crystal	symmetry	case	method	remark	result
(001) BeP2 surface	C2/c	BeP-terminated, with 2 P beneath	r2SCAN	-	calculated band gap at the surface 0.64 eV
(100) pyrite-type SiN2 surface	-	N-terminated, with Si beneath, from the bulk band edges	HSE06	-	electron affinity (EA) 0.63 eV
SrGa2O4	P21/c	V_Sr (q = 0) center, Wyckoff position 4e at (0.2, 0.15, 0.2), Sr-rich limit	r2SCAN	-	total magnetic moment change ΔM 0.0 Bohr magnetons
AgGaSiSe4	I-4	F_Se center	HSE06	-	transition level ε(-1/+1) measured from the VBM 1.55 eV; transition level ε(-1/+1) measured down from the CBM 1.09 eV
(10-1) RbCrO3Cl surface	P21/c	Cl-terminated, with a half layer of O, Cr (out of CrO), Rb (out of RbO), O (out of RbO), O (out of CrO), Cl, a half layer of O and CrO beneath	r2SCAN	-	specific surface energy 0.14 J m-2
Al2CS	P-4m2	H_i center	r2SCAN with HSE06 band edges	-	transition level ε(0/+1) measured from the VBM 1.15 eV; donor ionization energy (0/+1) 0.04 eV
Ag2CdSiTe2Se2	C2	P_Si center, at the defect's most favorable μ limit	r2SCAN+rVV10 with HSE06 band edges	further charges may be stable	ΔEf(q = +1) with the Fermi energy at the VBM 0.40 eV; ΔEf(q = 0) with the Fermi energy at the VBM 1.28 eV; ΔEf(q = -1) with the Fermi energy at the VBM 2.15 eV
C	Fd-3m	Ge on C's site next to Sn on C's site	HSE06	Ge_C–Sn_C(0) may not be converged	binding energy Eb (EF = Ev + Eg/2, positive if bound) -3.52 eV; binding energy Eb (n-type limit, EF = Ec, positive if bound) -3.52 eV; binding energy Eb (neutral pair from neutral constituents, positive if bound) -3.52 eV
(001) La2RuRh3As4 surface	P-4m2	La-terminated, with Rh beneath	r2SCAN	-	electron work function 2.42 eV
fcc Ag	-	migration of the Nb_Ag–V_Ag pair	r2SCAN	-	migration barrier for 3D diffusion 0.86 eV; maximum E_saddle among steps that move the dopant 0.86 eV; diffusion activation energy 1.72 eV; vacancy formation energy (Evf) 0.86 eV; solute–vacancy pair binding energy (negative = repulsive) 0.00 eV
Sc2GeTe4	C2/m	Ga_Ge center	r2SCAN+rVV10 with HSE06 band edges	-	number of unpaired electrons per defect of charge 0 1; number of unpaired electrons per defect of charge -1 0.00
fcc Ir	Fm-3m	V_Ir (q = 0) center, at the Ir-rich extreme	r2SCAN	-	E_f (unrelaxed) 1.80 eV; total magnetic moment change ΔM 0.0 Bohr magnetons